DFT results

[r²SCAN] amorphous InGaZnO4 of low density (5.53 g/cm³), O atom (bonded to 1 In, 1 Ga and 2 Zn; 3.74 Å from the defect) at interstitial H (charge -1; as H on metal; nearest metals Zn at 1.7 Å, Ga at 1.8 Å, Zn at 2.2 Å, Ga at 2.9 Å and Ga at 3.1 Å) (remark: such values missed their lab check; a learned potential made the glass; usually not the lowest form at this charge): quadrupole coupling C_Q of ¹⁷O = 2.32 MHz, field-gradient asymmetry η = 0.47
[r2SCAN with semicore states] amorphous Ga2O3 (a-Ga2O3), O atom (bonded to 3 Ga at 1.86 to 1.88 Å), defect-free, melt-quenched sample 3 (remark: such values missed their lab check; a learned potential made the glass): quadrupole coupling C_Q of ¹⁷O = 6.47 MHz